DFT results

SevenNet-l3i5 (machine-learned potential) predicts that TaVN2 (space group P-6m2, No. 187) has a shear modulus (VRH average) of 92.79 GPa, a Young's modulus (Voigt–Reuss–Hill average) of 254.8 GPa, a single-crystal elastic constant C11 of 463.0 GPa, a single-crystal elastic constant C12 of 264.2 GPa, a single-crystal elastic constant C13 of 247.9 GPa and a single-crystal elastic constant C33 of 574.2 GPa.
PET-OMAD-S (machine-learned potential) gives rock-salt YSb (space group Fm-3m) a shear modulus (VRH average) of 35.49 GPa, a Young's modulus (Voigt–Reuss–Hill average) of 90.38 GPa, a single-crystal elastic constant C11 of 159.7 GPa, a single-crystal elastic constant C12 of 19.79 GPa, a single-crystal elastic constant C44 of 21.71 GPa and a VRH Poisson's ratio of 0.273.
DFT (PBEsol) predicts that Sc4BiSb3 (space group Pm-3m) has a shear modulus (VRH average) of 35.50 GPa, a Young's modulus (Voigt–Reuss–Hill average) of 91.06 GPa, an ω_max(Γ) of the simulation cell of 217.6 1/cm, an excess enthalpy over a mechanical mixture of Fm-3m ScSb and Fm-3m ScBi of 3.872 meV/atom, a VRH Poisson's ratio of 0.283 and a longitudinal sound velocity vl (polycrystalline) of 4.320 km s⁻¹.
MACE-MPA-0 (machine-learned potential) gives HfTaNbN3 (space group I4mm) a shear modulus (VRH average) of 112.5 GPa, a Young's modulus (Voigt–Reuss–Hill average) of 303.2 GPa, a single-crystal elastic constant C11 of 506.8 GPa, a single-crystal elastic constant C12 of 323.4 GPa, a single-crystal elastic constant C13 of 207.4 GPa and a single-crystal elastic constant C33 of 507.1 GPa.